Be4MgCaAs4 (P-3m1, no. 164); r2SCAN+rVV10; mass per unit volume: 4.00 g cm⁻³; decomposition energy (negative if stable): 2 meV per atom; cohesive energy Ec: 3.79 eV per atom
Cd (P-3m1, no. 164); r2SCAN+rVV10; mass per unit volume: 8.68 g cm⁻³; cohesive energy Ec: 1.32 eV per atom; Fermi-level density of states: 0.30 per eV per atom [measured: Cd (hcp, P63/mmc): density = 8.69 g/cm³ (293 K), cohesive energy = 112 kJ/mol (atomisation energy)]
Pt3La (Pm-3m, no. 221); PBE; mass per unit volume: 15.82 g cm⁻³; decomposition energy (negative if stable): 115 meV per atom; cohesive energy Ec: 6.04 eV per atom; Fermi-level density of states: 0.66 per eV per atom
AlScF6 (R-3, no. 148); r2SCAN+rVV10; mass per unit volume: 3.16 g cm⁻³; decomposition energy (negative if stable): -8 meV per atom; cohesive energy Ec: 5.76 eV per atom
CeP (Fm-3m, no. 225); r2SCAN+rVV10; mass per unit volume: 5.55 g cm⁻³; decomposition energy (negative if stable): -272 meV per atom; cohesive energy Ec: 5.68 eV per atom; Fermi-level density of states: 1.22 per eV per atom [measured: density = 5.56 g/cm³ (X-ray)]
Fe15Ge13 (R-3m); r²SCAN; mass per unit volume: 7.38 g cm⁻³; decomposition energy (negative if stable): 44 meV per atom; cohesive energy Ec: 4.31 eV per atom; Fermi-level density of states: 0.54 per eV per atom
PbBr3 (P21/c); r2SCAN+rVV10; mass per unit volume: 5.78 g cm⁻³; decomposition energy (negative if stable): 49 meV per atom; cohesive energy Ec: 2.63 eV per atom
Mg2SiS4 (Fd-3m, no. 227); r²SCAN; mass per unit volume: 2.59 g cm⁻³; decomposition energy (negative if stable): 138 meV per atom; cohesive energy Ec: 4.03 eV per atom
RbK3O4 (C2, no. 5); r2SCAN+rVV10; mass per unit volume: 2.88 g cm⁻³; decomposition energy (negative if stable): 6 meV per atom; cohesive energy Ec: 3.09 eV per atom
Ti5Ge3 (P6_3/mcm, no. 193); r²SCAN; mass per unit volume: 5.92 g cm⁻³; decomposition energy (negative if stable): -44 meV per atom; cohesive energy Ec: 5.13 eV per atom; Fermi-level density of states: 0.55 per eV per atom
PbRu2Er2 (Cmmm, no. 65); r²SCAN; mass per unit volume: 10.93 g cm⁻³; decomposition energy (negative if stable): 68 meV per atom; Fermi-level density of states: 0.57 per eV per atom
ZnCuAs (F-43m, no. 216); PBE; mass per unit volume: 6.81 g cm⁻³; cohesive energy Ec: 2.58 eV per atom; Fermi-level density of states: 0.26 per eV per atom
RuLaSi3 (I4mm, no. 107); r²SCAN; mass per unit volume: 5.95 g cm⁻³; decomposition energy (negative if stable): 3 meV per atom; cohesive energy Ec: 5.57 eV per atom; Fermi-level density of states: 0.36 per eV per atom
KVO4H2 (Fdd2, no. 43); r²SCAN; mass per unit volume: 2.41 g cm⁻³; decomposition energy (negative if stable): 18 meV per atom; cohesive energy Ec: 4.66 eV per atom
GaAcGe (P-6m2, no. 187); r²SCAN; mass per unit volume: 8.03 g cm⁻³; cohesive energy Ec: 4.17 eV per atom; Fermi-level density of states: 0.331 per eV per atom
Sn3Hf5H8 (P-3m1, no. 164); r²SCAN; mass per unit volume: 10.21 g cm⁻³; decomposition energy (negative if stable): 55 meV per atom; cohesive energy Ec: 4.16 eV per atom; Fermi-level density of states: 0.40 per eV per atom